Computed values

Crystal	Symmetry	Case	Functional	Remark	Result
Mg-Ag-Al compound Mg3Ag4Al	#139	-	DFT-r2SCAN	-	lattice constant a 4.611 Å; lattice constant c 13.10 Å
lanthanum gallium germanide LaGa2Ge2	#164	-	DFT (LDA)	-	calculated band gap 0.0 eV
Ga2In6Te3Se5	#156	neutral indium vacancy (VIn) (site 3 of 6), 48-site supercell	HSE06+D3(BJ)	doubtful	net spin moment of the cell 1 μB
LuSc3In2F14	Imm2	-	DFT-r2SCAN	-	formation energy -3.8 eV per atom
MgHgSe2	P21/m	Cd substituting for Hg, 1 in 8	DFT-PBEsol	-	calculated widest gap near the Fermi level 0.505 eV; calculated gap between filled and empty levels 0.505 eV
Pt3Ag2	I4/mmm	(101) surface, 8.3 Å film	EAM (force field)	-	surface energy 1.9 J/m²
Sn2Zn2PSb3	#5	-	WC	-	calculated band gap 0.0 eV
Au2Cu	P-62m	(10-10) surface, 13.0 Å film	vdW-DF-C09	-	density of states within about 0.2 eV of the Fermi level 0.296 states/eV per atom
Nb-Pd-Au compound Nb9Pd25Au2	#71	middle pair	PET-OMAD-S (machine-learned potential)	-	interaction energy of the pair (negative for attraction) -0.007 eV
Mn-Fe-Co compound Mn2Fe2Co3	#44	(1 0 0) surface, 6.1 Å thick film	DFT-PBEsol	doubtful	surface energy 3.2 J/m²
V-Ni-Ga compound VNiGa	#107	(1 1 0) surface, 3.8 Å thick film	DFT-HSE06	-	calculated band gap 0.0 eV
La6NO5	#12	-	HLE17	-	density of states within about 0.4 eV of the Fermi level 0.976 states/eV per atom
Ag-Au-Ga compound AgAu3Ga3	#42	-	DFT-PBEsol	-	volume 17 Å³ per atom
Ti-Pt-Al compound Ti2PtAl3	#194	(10-10) surface, 4.5 Å thick film	DFT-r2SCAN	-	work function 4.2 eV
La2MgSiO6	#87	-	DFT (LDA)	-	formation energy -3.6 eV per atom
Y6AsSe5	#12	-	DFT-r2SCAN	-	density of states within about 0.4 eV of the Fermi level 0.420 states/eV per atom
potassium sodium yttrium chloride KNa2YCl6	#146	-	DFT-PBEsol	-	volume 28 Å³ per atom
elpasolite CrNaRb2F6(1 1 0) surface	-	5.9 Å thick film	DFT-HSE06	-	calculated band gap 5.1 eV
francium potassium silver telluride FrKAg2Te2	#164	chlorine replacing tellurium (ClTe), 1/8 substitution	BEEF-vdW	doubtful: it includes the strain energy of another functional's geometry	substitution energy 0.0 eV
In2Al3N5	C2	neutral N vacancy (next to 2 Al and 2 In), 30-atom cell, from the pure elements	DFT (LDA)	doubtful: it includes the strain energy of another functional's geometry	formation energy 4.2 eV
tungsten titanium carbide WTi3C4	#139	(1 0 0) surface, 4.3 Å thick film	r2SCAN+SOC	doubtful: it includes the strain energy of another functional's geometry	surface energy 1.8 J/m²
Sc4SeS3	P63/mmc	neutral S vacancy (site 2 of 2), 48-atom cell, from the pure elements	DFT-HSE06	doubtful: it includes the strain energy of another functional's geometry	formation energy 4.4 eV
yttrium zinc phosphide YZn3P3	#194	neutral yttrium vacancy (VY), 42-site supercell	PBEsol+U	doubtful: the cells may differ in a second way, such as a distortion that only some of them made, so their differences needn't come from the stated change	calculated widest gap near the Fermi level 0.308 eV
MgAgCu2	I4/mmm	(100) surface, 3.8 Å film	DFT-PBEsol	-	density of states within about 0.2 eV of the Fermi level 0.419 states/eV per atom
hafnium zirconium bismuth antimonide HfZrBiSb	#164	-	DFT-PBEsol	-	formation energy -0.4 eV per atom
cesium magnesium manganese fluoride Cs2MgMnF6	#123	-	DFT-r2SCAN	-	formation energy -3.2 eV per atom
barium indium germanide Ba3In4Ge2	#12	(0 1 0) surface, 9.5 Å thick film	DFT-HSE06	doubtful: it includes the strain energy of another functional's geometry	surface energy 0.7 J/m²
Zr8Ge2C3N3	#164	neutral carbon-on-nitrogen antisite defect (CN) (site 2 of 2), 48-atom host supercell, chemical potentials taken from the elemental phases	r2SCAN+SOC	doubtful: it includes the strain energy of another functional's geometry	formation energy 1.2 eV
vanadium tin oxide VSnO4	#65	-	DFT-HSE06	-	shear modulus (Hill average) 122.9 GPa; Young's modulus (Hill average) 315.6 GPa; largest spin moment on one atom 0.876 μB; Poisson's ratio (Hill average) 0.284; longitudinal speed of sound in a polycrystal 8.251 km/s; transverse speed of sound in a polycrystal 4.533 km/s
sodium silver chloride NaAg4Cl5	#139	(1 0 0) surface, 5.8 Å thick film	DFT-r2SCAN	doubtful: the cells may differ in a second way, such as a distortion that only some of them made, so their differences needn't come from the stated change	electron affinity 3.9 eV
La3Co3Sb	P63/m	Pb substituting for Sb, 1 in 4	r2SCAN+rVV10	doubtful: the cells may differ in a second way, such as a distortion that only some of them made, so their differences needn't come from the stated change	density of states within about 0.4 eV of the Fermi level 0.854 states/eV per atom; spin polarisation near the Fermi level -36.86 %; net spin moment of the cell 11.14 μB; largest spin moment on one atom 1.675 μB
Bi3Sc9C2N	#164	-	DFT-HSE06	-	density of states within about 0.4 eV of the Fermi level 0.585 states/eV per atom; energy of mixing from Sc3BiN and Sc3BiC in the Pm-3m structure -1.435 meV/atom